At the rev-vdW-DF2 level, Sc substituting for one Ru atom at a depth of 0.2 Å in Ru/Si-terminated RuSi(110) (CsCl structure) shows a h_Sc above the clean-surface top atomic plane of 0.33 Å, an off-center displacement of Sc of 0.50 Å, a Sc–Si nearest-neighbour distance of 2.72 Å, a Sc–Ru nearest-neighbour distance of 2.97 Å, a Bader charge of the scandium atom of 1.40 e and a maximum host-atom displacement of 0.27 Å. According to rev-vdW-DF2, one scandium atom incorporated in MnP-type RhSi at the rhodium lattice site 0.5 Å below the (011) surface terminated by silicon (lattice parameters b < a < c, Sc moves off the lattice site on relaxation) has a h_Sc above the clean-surface top atomic plane of 0.34 Å, an off-center displacement of Sc of 0.92 Å, a Sc–Si nearest-neighbour distance of 2.63 Å, a Sc–Rh nearest-neighbour distance of 2.72 Å, a Bader charge of the scandium atom of 1.41 e and a maximum host-atom displacement of 0.18 Å. According to rev-vdW-DF2, substitutional Sc at the Ni site 1.4 Å below the Al-terminated NiAl(100) surface (remark: metastable, as a structure with a displaced host atom lies lower) has a h_Sc above the clean-surface top atomic plane of -0.88 Å, an off-center displacement of Sc of 0.48 Å, a Sc–Al nearest-neighbour distance of 2.78 Å, a Sc–Ni nearest-neighbour distance of 2.80 Å, a Bader charge of the scandium atom of 1.19 e and a maximum host-atom displacement of 0.59 Å. At the rev-vdW-DF2 level, Rh(111) with one top-layer Rh atom replaced by Sc shows a h_Sc above the clean-surface top atomic plane of 0.33 Å, an off-center displacement of Sc of 0.33 Å, a Sc–Rh nearest-neighbour distance of 2.73 Å, a Bader charge of the scandium atom of 1.46 e and a maximum host-atom displacement of 0.03 Å.